DFT results

## ordered W0.5Mo0.5O3 (Pm), freestanding sheet, 2L
rev-vdW-DF2 results
remark: doubtful
ionization energy: 9.02 eV

## Bi2SSeI2, Br_I defect (site 2 of 2) in a sheet, 1 out of 12
r2SCAN+D3(BJ) results
remark: doubtful
ionization energy: 6.37 eV

## SrO2, thin film exposing the (100) face, approx. thickness 10 Å, S instead of the outermost O
DFT (PBEsol) results
ionization energy: 5.19 eV

## ZnV2O6(110) (Amm2), 3.7 Å thick film
DFT (PBEsol) results
ionization energy: 7.55 eV

## ordered Mg0.5Zn0.5Te(100) (Pnma), 11.2 Å thick film
DFT (PBEsol) results
ionization energy: 5.49 eV

## Cu2GeSe3(100) (Cmc21), 17.5 Å thick film
DFT (PBEsol) results
ionization energy: 4.64 eV

## K2PdF4(110) (C2/m), 10.0 Å thick film
HSE06 hybrid DFT results
ionization energy: 5.97 eV

## Cs4PtO4(001) (I4/m), 8.8 Å thick film
HSE06 hybrid DFT results
remark: doubtful: this k-mesh is coarse for a metal
ionization energy: 3.21 eV

## Mg2TaN3, thin film exposing the (100) face, t_film ≈ 10 Å, surface ∥ parent {11-20}_hex, Zn replacing the outermost Mg
r2SCAN meta-GGA results
ionization energy: 5.98 eV

## Pt3TeS2Se3 (Cm), sheet, 3 layers
r2SCAN+D3(BJ) results
remark: doubtful
ionization energy: 4.74 eV

## Ca2SnTe3(11-20) (P-3m1), 13.4 Å thick film
optB86b-vdW results
ionization energy: 4.47 eV

## NaCdAs(001) (Pnma), 4.0 Å thick film
HSE06 hybrid DFT results
ionization energy: 3.52 eV

## Ba2In2O5 (C2/m), (001) surface, 11.9 Å film
HSE06 hybrid DFT results
ionization energy: 5.66 eV

## YZnAsO(11-20) (R-3m), 7.8 Å thick film
r2SCAN+D3(BJ)-ATM results
ionization energy: 4.28 eV

## Pb2Sn2SSe3(110) (P4mm), 14.9 Å thick film
r2SCAN meta-GGA results
ionization energy: 4.04 eV

## ordered AgCl0.5Br0.5(100) (Fmm2), 11.2 Å thick film
AM05 results
ionization energy: 6.06 eV

## CsHSe(010) (P21/m), 11.1 Å thick film
HSE06 hybrid DFT results
ionization energy: 4.92 eV

## ordered Hg0.5Zn0.5S(11-20) (R3m), 5.9 Å thick film
HSE06 hybrid DFT results
ionization energy: 6.43 eV

## Hf2TiS2Se4 (C2/m), freestanding sheet, thickness 1 layer
HSE06+D3 results
ionization energy: 6.05 eV

## PbSnSTe(010) (Cm), 4.3 Å thick film
r2SCAN meta-GGA results
ionization energy: 4.90 eV

## Pt2SSe2Te (P21), freestanding sheet, thickness 1 layer
mTASK results
remark: doubtful
ionization energy: 5.66 eV

## MgCuInTe3(010) (Cm), 6.6 Å thick film
r2SCAN meta-GGA results
ionization energy: 5.03 eV

## SnPS3 (R-3), freestanding sheet, thickness 1 layer
HSEsol results
ionization energy: 6.23 eV

## Ga2Te5 (I4/m), (101) surface, 20.6 Å film
r2SCAN meta-GGA results
ionization energy: 5.43 eV